DFT results

Compound, Symmetry, Case, Functional, Ionization energy [eV]
Cd2MgSSe2, "Cmc21, #36", (100) surface plane, r²SCAN+rVV10, 6.53